First-principles data

PBEsol predicts that Zr3PbO8 (I-42m) has a mean high-frequency relative permittivity of 6.176, a n_avg (long-wavelength limit, mean over directions) of 2.485 and a linear birefringence (e-ray index minus o-ray index) of -0.164. r2SCAN+D3(BJ)-ATM predicts that K3Sc3Te5Se (Cm) has a mean high-frequency relative permittivity of 6.839 and a n_avg (long-wavelength limit, mean over directions) of 2.615. PBEsol predicts that Ca2LaTaSe6 (R-3) (remark: doubtful) has a mean high-frequency relative permittivity of 11.11 and a n_avg (long-wavelength limit, mean over directions) of 3.334. r²SCAN predicts that Al4NP2As (Pmm2) (+1% uniaxial strain along [001]) (remark: doubtful) has a mean high-frequency relative permittivity of 7.668 and a n_avg (long-wavelength limit, mean over directions) of 2.769. PBEsol gives NbRhGe (F-43m) (remark: doubtful) a mean high-frequency relative permittivity of 22.73 and a n_avg (long-wavelength limit, mean over directions) of 4.767. r²SCAN predicts that CsRbK2S2 (P4mm) has a mean high-frequency relative permittivity of 3.267, a n_avg (long-wavelength limit, mean over directions) of 1.808 and a linear birefringence (e-ray index minus o-ray index) of 0.040. PBEsol predicts that Sc2InGa3N6 (Pm) (remark: doubtful) has a mean high-frequency relative permittivity of 9.765 and a n_avg (long-wavelength limit, mean over directions) of 3.125. PBEsol predicts that Ca3GaAsO3 (P6_3/mmc) (remark: doubtful) has a mean high-frequency relative permittivity of 6.632 and a n_avg (long-wavelength limit, mean over directions) of 2.575.